Crystal; Space group; Theory; Remark; Result
YNi₂Sb (yttrium nickel antimonide); P6₃/mmc; DFT-HSE06; doubtful: it includes the strain energy of another functional's geometry; formation enthalpy -0.71 eV/atom
Ca4P2BrI; R-3m; DFT-r2SCAN; -; "directional harmonic mean hole mass ⟨1/m_h*⟩⁻¹ 0.762 m_e; polycrystalline shear modulus in the Voigt-Reuss-Hill approximation 23.84 GPa; aggregate Young's modulus Y (VRH) 58.93 GPa; single-crystal elastic constant C11 79.40 GPa; single-crystal elastic constant C12 21.91 GPa"